DFT results

r2SCAN+rVV10 run on bare GaN (11-20) surface, reaction C3H8(g) → CH(CH3)2* + H* (dissociative adsorption; CH(CH3)2 goes to the Ga atom and H to the N atom) at two bonded surface atoms (bare Ga and bare N), 1.14 nm² surface cell finished: change in the cell's outward dipole (at the transition state, from the surface before the step) = 0.12 e Å, change in the cell's outward dipole (with the products adsorbed, from the surface before the step) = 0.08 e Å
r2SCAN+rVV10 run on bare GaAs(110), etch step *AsH2 + *AsH → *As + AsH3(g) (AsH3 forming from AsH2 and a neighbouring AsH; once the site has reacted with 3 HCl), 1.35 nm² cell finished: change in the cell's outward dipole (at the transition state, from the surface before the step) = -0.01 e Å
r2SCAN+rVV10 run on bare InAs(110) slab, etch step HCl(g) → Cl (on 1 In) + H (on 1 As) (HCl splitting its H-Cl bond, starting over In and As), 1.57 nm² supercell finished: change in the cell's outward dipole (at the transition state, from the surface before the step) = -0.09 e Å, change in the cell's outward dipole (with the products adsorbed, from the surface before the step) = -0.26 e Å
r2SCAN+rVV10 run on amorphous Si₃N₄ slab bearing 4.3 NH₂ and 4.3 NH per square nanometer of surface, etch step (*N)2(*NH)SiF + HCl(g) → (*N)(*NH)SiClF + *NH (HCl breaking the Si-N back bond (to *N)), Si site with initial bond lengths Si-F 1.61 Å and Si-N 1.70, 1.78, 1.82 Å, breaking the 1.78 Å bond, 1.16 nm² cell (remark: its edge-sharing tetrahedra may be unusually reactive; one patch of a glass that a learned potential made; one site of one small amorphous model; the surface is metastable, as it has a lower form) finished: change in the cell's outward dipole (with the products adsorbed, from the surface before the step) = -0.15 e Å
r2SCAN+rVV10 run on Si(110):H (1 H per top Si), etch step (*Si)(*SiH)2SiH + H2O2(g) → (*SiH)2SiH(OH) + *Si(OH) (H2O2 breaking the Si-Si back bond), 1.25 nm² supercell finished: change in the cell's outward dipole (after the step, with any gaseous product gone, from the surface before the step) = 0.17 e Å
r2SCAN+rVV10 run on (100)-oriented Si₀.₅Ge₀.₅ with a 2×1 surface whose dimer atoms each carry one H, etch step (*Ge)2(*SiH)Ge• + CF4(g) → (*Ge)2(*SiH)GeF + CF3(g) (the dangling bond taking F from CF4), 1.22 nm² supercell (remark: one random arrangement of the alloy) finished: change in the cell's outward dipole (at the transition state, from the surface before the step) = 0.03 e Å, Hirshfeld charge of the reacting Ge atom (at the transition state) = 0.10 e, Hirshfeld charge of the reacting C atom (at the transition state) = 0.32 e, Hirshfeld charge of the reacting F atom (at the transition state) = -0.20 e, change in the cell's outward dipole (after the step, with any gaseous product gone, from the surface before the step) = -0.21 e Å
r2SCAN+rVV10 run on bare monoclinic ZrO2(001), etch step CH3F(g) → CH3 (on 1 O) + F (on 2 Zr) (CH3F breaking its C-F bond), 1.07 nm² cell (remark: the surface is metastable, as it has a lower form) finished: change in the cell's outward dipole (with the products adsorbed, from the surface before the step) = 0.15 e Å
r2SCAN+rVV10 run on non-crystalline SiO₂ bearing 4.1 surface OH groups per nm², reaction O-H* + O-InEt2* → (O)2InEt* + C2H6 (later ligand exchange; following O-H* + InEt3 → O-InEt2* + C2H6; the grafted In is bonded to one O and one OH of the surface), 1.45 nm² surface cell (remark: one patch of a glass that a learned potential made) finished: change in the cell's outward dipole (after the step, with any gaseous product gone, from the surface before the step) = 0.03 e Å